* CrGe2 (space group I4/mmm): DFT-LDA elastic constant C13 93.40 GPa, elastic constant C33 300.2 GPa, elastic constant C44 154.3 GPa, Poisson's ratio (Hill average) 0.187, longitudinal speed of sound in a polycrystal 6.399 km/s, transverse speed of sound in a polycrystal 3.969 km/s
* TiVW (space group I4mm): DFT (PBEsol) elastic constant C13 136.6 GPa, elastic constant C33 280.0 GPa, elastic constant C44 23.08 GPa, Poisson's ratio (Hill average) 0.396, longitudinal speed of sound in a polycrystal 4.822 km/s, transverse speed of sound in a polycrystal 2.001 km/s
* Cd3Zn3S5Se (space group P3m1): DFT (PBEsol) elastic constant C13 45.01 GPa, elastic constant C33 119.7 GPa, elastic constant C44 19.61 GPa, Poisson's ratio (Hill average) 0.344, longitudinal speed of sound in a polycrystal 4.494 km/s, transverse speed of sound in a polycrystal 2.193 km/s
* Cd5OTe4 (space group I-4m2): DFT (PBEsol) elastic constant C13 40.59 GPa, elastic constant C33 52.57 GPa, elastic constant C44 10.41 GPa, Poisson's ratio (Hill average) 0.390, longitudinal speed of sound in a polycrystal 3.214 km/s, transverse speed of sound in a polycrystal 1.367 km/s
* CoAg7 (space group I4/mmm): DFT (PBEsol) (remark: not the ground state) elastic constant C13 113.3 GPa, elastic constant C33 148.5 GPa, elastic constant C44 62.71 GPa, largest spin moment on one atom 1.732 μB, Poisson's ratio (Hill average) 0.356, longitudinal speed of sound in a polycrystal 4.095 km/s
* AsTeCl (space group P6_3mc): rev-vdW-DF2 elastic constant C13 15.64 GPa, elastic constant C33 35.57 GPa, elastic constant C44 13.91 GPa, Poisson's ratio (Hill average) 0.249
* BaPd2 (space group P6/mmm): DFT-LDA elastic constant C13 42.61 GPa, elastic constant C33 84.73 GPa, elastic constant C44 22.75 GPa, Poisson's ratio (Hill average) 0.343, longitudinal speed of sound in a polycrystal 3.716 km/s, transverse speed of sound in a polycrystal 1.816 km/s
* SrCa2Sb2 (space group P-3m1): DFT (PBEsol) elastic constant C13 24.88 GPa, elastic constant C33 34.06 GPa, elastic constant C44 25.71 GPa, Poisson's ratio (Hill average) 0.276, longitudinal speed of sound in a polycrystal 3.773 km/s, transverse speed of sound in a polycrystal 2.099 km/s
* CaInSnH (space group P3m1): HISS elastic constant C13 16.51 GPa, elastic constant C33 52.26 GPa, elastic constant C44 20.10 GPa, Poisson's ratio (Hill average) 0.253, longitudinal speed of sound in a polycrystal 3.865 km/s, transverse speed of sound in a polycrystal 2.223 km/s
* Ba4SbTe2Cl (space group I4/mmm): DFT (PBEsol) elastic constant C13 8.15 GPa, elastic constant C33 60.63 GPa, elastic constant C44 10.32 GPa, Poisson's ratio (Hill average) 0.259, longitudinal speed of sound in a polycrystal 3.213 km/s, transverse speed of sound in a polycrystal 1.833 km/s
* CaAu2In (space group P4/mmm): DFT (PBEsol) elastic constant C13 65.56 GPa, elastic constant C33 100.2 GPa, elastic constant C44 27.98 GPa, Drude plasma energy (mean over directions) 7.191 eV, Drude plasma energy (in the basal plane) 6.624 eV, Drude plasma energy (along c) 8.208 eV
* In2Te5 (space group I4/m): DFT (PBEsol) elastic constant C13 8.36 GPa, elastic constant C33 54.12 GPa, elastic constant C44 12.07 GPa, Poisson's ratio (Hill average) 0.196, longitudinal speed of sound in a polycrystal 2.550 km/s, transverse speed of sound in a polycrystal 1.568 km/s
* ScAs3Te6 (space group R3m): rVV10 elastic constant C13 25.43 GPa, elastic constant C33 48.85 GPa, elastic constant C44 24.54 GPa, Poisson's ratio (Hill average) 0.257
* D022-TiGa3 (space group I4/mmm): DFT (PBEsol) elastic constant C13 52.39 GPa, elastic constant C33 211.9 GPa, elastic constant C44 80.41 GPa, Poisson's ratio (Hill average) 0.205, longitudinal speed of sound in a polycrystal 5.654 km/s, transverse speed of sound in a polycrystal 3.442 km/s
* VIr2Rh (space group P4/mmm): DFT (PBEsol) elastic constant C13 230.3 GPa, elastic constant C33 528.8 GPa, elastic constant C44 266.1 GPa, Poisson's ratio (Hill average) 0.232, longitudinal speed of sound in a polycrystal 6.138 km/s, transverse speed of sound in a polycrystal 3.628 km/s
* Rb4ZnSb2 (space group R-3m): DFT (PBEsol) elastic constant C13 5.69 GPa, elastic constant C33 30.97 GPa, elastic constant C44 2.62 GPa, Poisson's ratio (Hill average) 0.316, longitudinal speed of sound in a polycrystal 2.396 km/s, transverse speed of sound in a polycrystal 1.244 km/s
* CdHfZn (space group I4mm): DFT (PBEsol) elastic constant C13 76.66 GPa, elastic constant C33 138.7 GPa, elastic constant C44 70.10 GPa, Drude plasma energy (mean over directions) 5.102 eV, Drude plasma energy (in the basal plane) 5.721 eV, Drude plasma energy (along c) 3.553 eV
* Sr3Bi2S4Te2 (space group R-3m): rVV10 elastic constant C13 26.40 GPa, elastic constant C33 53.54 GPa, elastic constant C44 25.69 GPa, Poisson's ratio (Hill average) 0.254
* B5N4As (space group I-4): r2SCAN meta-GGA elastic constant C13 143.2 GPa, elastic constant C33 603.1 GPa, elastic constant C44 317.6 GPa, Poisson's ratio (Hill average) 0.140, Vickers hardness (empirical estimate) 41.92 GPa, longitudinal speed of sound in a polycrystal 12.54 km/s
* VTaNb (space group I4mm): DFT (PBEsol) elastic constant C13 153.4 GPa, elastic constant C33 279.2 GPa, elastic constant C44 31.14 GPa, Drude plasma energy (mean over directions) 7.162 eV, Drude plasma energy (in the basal plane) 7.584 eV, Drude plasma energy (along c) 6.234 eV
* ZnAl2SnN4 (space group I-4): DFT (PBEsol) elastic constant C13 139.8 GPa, elastic constant C33 239.9 GPa, elastic constant C44 134.4 GPa, Poisson's ratio (Hill average) 0.278, longitudinal speed of sound in a polycrystal 7.578 km/s, transverse speed of sound in a polycrystal 4.205 km/s
* K2TeBr4I2 (space group I4/m): SOGGA11 elastic constant C13 7.67 GPa, elastic constant C33 14.77 GPa, elastic constant C44 4.36 GPa, Poisson's ratio (Hill average) 0.322, longitudinal speed of sound in a polycrystal 2.108 km/s, transverse speed of sound in a polycrystal 1.079 km/s
* Sc3AlO6 (space group P-3m1): DFT (PBEsol) elastic constant C13 90.98 GPa, elastic constant C33 266.8 GPa, elastic constant C44 75.65 GPa, Poisson's ratio (Hill average) 0.377, longitudinal speed of sound in a polycrystal 8.049 km/s, transverse speed of sound in a polycrystal 3.581 km/s
* RbTaSe2 (space group P-6m2): DFT (PBEsol) elastic constant C13 34.98 GPa, elastic constant C33 122.2 GPa, elastic constant C44 36.46 GPa, Poisson's ratio (Hill average) 0.254, longitudinal speed of sound in a polycrystal 3.902 km/s, transverse speed of sound in a polycrystal 2.241 km/s
* LaScSbTe (space group R3m): DFT (PBEsol) elastic constant C13 51.58 GPa, elastic constant C33 90.21 GPa, elastic constant C44 52.22 GPa, Drude plasma energy (mean over directions) 3.888 eV, Drude plasma energy (in the basal plane) 3.750 eV, Drude plasma energy (along c) 4.150 eV
* Hf2NbAl (space group P4/mmm): DFT (PBEsol) elastic constant C13 117.5 GPa, elastic constant C33 146.6 GPa, elastic constant C44 89.18 GPa, Drude plasma energy (mean over directions) 4.167 eV, Drude plasma energy (in the basal plane) 3.767 eV, Drude plasma energy (along c) 4.869 eV
* Zr2TiCu (space group P4/mmm): DFT-LDA elastic constant C13 112.2 GPa, elastic constant C33 161.6 GPa, elastic constant C44 70.02 GPa, Poisson's ratio (Hill average) 0.336, longitudinal speed of sound in a polycrystal 5.201 km/s, transverse speed of sound in a polycrystal 2.586 km/s
* MgScS2 (space group R-3m): DFT (PBEsol) elastic constant C13 58.85 GPa, elastic constant C33 154.3 GPa, elastic constant C44 67.60 GPa, Drude plasma energy (mean over directions) 4.072 eV, Drude plasma energy (in the basal plane) 4.542 eV, Drude plasma energy (along c) 2.911 eV
* Cs3AuCl2 (space group I4/mmm): DFT (PBEsol) elastic constant C13 3.92 GPa, elastic constant C33 31.27 GPa, elastic constant C44 3.27 GPa, Poisson's ratio (Hill average) 0.301, longitudinal speed of sound in a polycrystal 2.188 km/s, transverse speed of sound in a polycrystal 1.167 km/s
* Ti2NiAg (space group P4mm): DFT (PBEsol) elastic constant C13 124.2 GPa, elastic constant C33 167.0 GPa, elastic constant C44 92.52 GPa, Poisson's ratio (Hill average) 0.320, longitudinal speed of sound in a polycrystal 5.481 km/s, transverse speed of sound in a polycrystal 2.818 km/s
* Cu3Al3SiSe8 (space group P-4): DFT (PBEsol) elastic constant C13 50.19 GPa, elastic constant C33 83.24 GPa, elastic constant C44 40.43 GPa, Poisson's ratio (Hill average) 0.295, longitudinal speed of sound in a polycrystal 4.524 km/s, transverse speed of sound in a polycrystal 2.439 km/s
* ZrCo2Sb2 (space group I4/mmm): DFT (PBEsol) elastic constant C13 122.7 GPa, elastic constant C33 197.2 GPa, elastic constant C44 20.47 GPa, largest spin moment on one atom 0.532 μB, Poisson's ratio (Hill average) 0.402, longitudinal speed of sound in a polycrystal 4.496 km/s